Computed values

vdW-DF-C09 run on GaInAsP (space group Cm, No. 8) finished: V/N = 24.6 A^3/atom
PBE0@PBE run on Ga2AsN (space group Cm, No. 8) finished: calculated band-gap energy = 1.83 eV
PET-MAD-S 1.6 (machine-learned potential) run on Zn4S3Se (space group P3m1, No. 156), [0001] axis strained by +2%, remaining dimensions unchanged finished: strain energy = 3.434 meV per atom, uniaxial stress σ (positive in tension) = 2.645 GPa
r2SCAN run on NbTa3N4O4 (space group Cm, No. 8), -1% (100) biaxial strain finished: a-axis length = 13.16 Å, lattice constant b = 3.824 Å, c-axis length = 6.673 Å, crystal density = 7.813 g/cc, mean NN distance = 1.939 Å, minimum distance from Nb to its nearest neighbors = 1.902 Å
HSE06@PBE run on CdCaF4 (space group R-3m, No. 166), constrained to the PbCdF4 lattice finished: calculated smallest valence-to-conduction band gap at the same k-point = 6.090 eV
PBEsol run on PdCo3Si8 (space group Cmmm, No. 65) finished: mean density of states in a window of roughly ±0.4 eV centred on E_F = 0.279 states/eV per atom
PBEsol run on AlInPAs (space group Pmm2, No. 25) finished: V/N = 24.0 A^3/atom
PBEsol run on VTi2MoO8 (space group Cmm2, No. 35) (remark: doubtful: it includes the strain energy of another functional's geometry) finished: enthalpy of formation = -2.59 eV/atom